DFT results

With DFT (r2SCAN), we obtain for a (100) slab of Y$_{2}$B$_{4}$C (space group Pbam) a work function of 3.25 eV.
With DFT (r2SCAN), we obtain for a (131) slab of Sc$_{6}$AsS$_{5}$ (space group C2/m) a work function of 2.85 eV.
Calculations on a (210) slab of ScRu$_{2}$Al (space group Fm$\bar{3}$m) with DFT (r2SCAN) yield a work function of 4.06 eV.
With DFT (r2SCAN), we obtain for a (111) slab of Y$_{4}$NiS$_{3}$ (space group P2/c) (ISPIN = 1) a work function of 2.80 eV.
Calculations on a (10$\bar{1}$0) slab of ordered Sc$_{1.5}$In$_{0.5}$N (space group P6$_{3}$/mmc) with DFT (r2SCAN) yield a work function of 3.24 eV.
With DFT (r2SCAN), we obtain for the (110) surface of Pt4Au5 (space group I4/mmm) a work function of 5.46 eV.
Calculations on the (110) surface of Y4C2F (space group Imma) with DFT (r2SCAN) yield a work function of 2.53 eV.
Calculations on a (10$\bar{1}$7) slab of Ac$_{2}$Ga$_{2}$Te (space group R$\bar{3}$m) with r2SCAN+D4 yield a work function of 2.95 eV.
With DFT (r2SCAN), we obtain for a (10$\bar{1}$4) slab of TaVC$_{2}$ (space group R$\bar{3}$m) a work function of 3.91 eV.
Calculations on a (131) slab of Ti$_{5}$TaC$_{6}$ (space group C2/m) with DFT (r2SCAN) yield a work function of 4.17 eV.
Calculations on a (111) slab of Ti$_{3}$PbC (space group Pm$\bar{3}$m) with DFT-LDA yield a work function of 4.74 eV.
With r2SCAN+rVV10, we obtain for a (0001) slab of SbTe$_{2}$ (space group P$\bar{3}$m1) a work function of 5.21 eV.
With DFT (r2SCAN), we obtain for a (010) slab of VMnGa$_{5}$ (space group Cmmm) a work function of 4.57 eV.
Calculations on a (211) slab of Li$_{4}$CdIn$_{3}$ (space group Im$\bar{3}$m) with r2SCAN+rVV10 yield a work function of 3.69 eV.
With DFT (r2SCAN), we obtain for the (0001) surface of Ta2N (space group P-3m1) a work function of 4.92 eV.
Calculations on a (010) slab of Mn$_{3}$Pd$_{7}$ (space group Cmmm) with r2SCAN+rVV10 yield a work function of 4.64 eV.